Calculated properties

bismuth tribromide (space group R-3c) by r²SCAN -> density ρ 5.39 g/cc, formation energy with respect to competing phases 42 meV atom⁻¹ [experiment: BiBr3 (P21/c): density 5720 kg/m³ (298 K)]
Ta₃Zr₂C₄O (space group R-3m) by anisotropic Eliashberg theory in PBEsol -> Tc obtained by solving the anisotropic Eliashberg equations 12.6 K
SnTiS₃ (space group Pnma), carriers: electrons by HSE06 with spin-orbit coupling where it matters, over all directions -> average electron effective mass 0.99 m₀
barium zirconium selenide (space group P6₃) by r²SCAN -> elastic shear modulus 17 GPa, E-modulus 40 GPa
vanadium(V) oxide (space group P4/nmm) by G0W0@r2SCAN -> computed smallest direct gap from G0W0 with spin-orbit coupling 2.84 eV, computed G₀W₀+SOC gap difference Eg(direct) − Eg(fundamental) 0.00 eV
NbTiTe (space group P4/nmm) by r2SCAN+rVV10 -> formation energy with respect to competing phases 71 meV atom⁻¹, D(EF) 0.78 per eV per atom
Re₂W₂C (space group P-3m1) by r²SCAN -> elastic shear modulus 150 GPa, E-modulus 394 GPa
Pd₂W (space group Immm) by r²SCAN -> elastic shear modulus 115 GPa, E-modulus 301 GPa